Computed values

We ran DD-PBE0 + transition-state theory with r²SCAN prefactors on low-density amorphous InGaZnO$_4$ (5.24 g/cm³) containing one interstitial H$_2$ molecule (averaged over sites bordering voids) (remark: a learned potential made the glass; not checked against measurements) and found that its log10(Γ/s⁻¹) of the minimum-barrier H$_2$ → H(metal) + hydroxyl transition, q = 0, T = 100 °C is 4.0, its log10(Γ/s⁻¹) of the minimum-barrier H$_2$ → H(metal) + hydroxyl transition, q = 0, T = 250 °C is 5.9 and its log10(Γ/s⁻¹) of the minimum-barrier H$_2$ → H(metal) + hydroxyl transition, q = 0, T = 400 °C is 6.9.